{"compound": "Si vacancy near the interface of SiO2 on the (1-100) face of 4H-SiC", "system": "3.8 Å into the 4H-SiC from interface 2, at a site bonded to 4 C, Fermi level at the VBM of 4H-SiC, against Si", "method": "HISS", "remark": "one site in one model; not checked against measurements", "formation energy (charge -1) [eV]": 10.07, "formation energy (charge -2) [eV]": 12.94, "formation energy (charge -3) [eV]": 16.22, "formation energy (charge -4) [eV]": 20.04}
{"compound": "O_i near the SiO2/Si0.75Ge0.25(110) interface, Si0.75Ge0.25 strained to Si", "system": "8.7 Å into the Si0.75Ge0.25 from interface 1, bonded to 2 Si at charge 0, Fermi level at the VBM of Si0.75Ge0.25, against O2 molecules", "method": "DFT-r2SCAN", "remark": "one site in one model; not checked against measurements", "formation energy (charge 0) [eV]": -2.54}
{"compound": "interstitial O near the interface of monoclinic HfO2(001) on amorphous SiO2", "system": "5.2 Å into the amorphous SiO2 from interface 2, bonded to 1 O + 2 Si at charge +1, bonded to 2 Si at charge -2, Fermi level at the VBM of monoclinic HfO2, against O2 molecules", "method": "HISS", "remark": "one site in one model; not checked against measurements", "formation energy (charge +1) [eV]": 1.03, "formation energy (charge 0) [eV]": 1.38, "formation energy (charge -1) [eV]": 4.99}
{"compound": "CH2 adsorbed on Al-terminated NiAl(100)", "method": "r2SCAN+rVV10//rev-vdW-DF2", "remark": "the same calculation in rev-vdW-DF2 missed its lab check", "formation energy (against CH4(g) and H2(g)) [eV]": 0.13}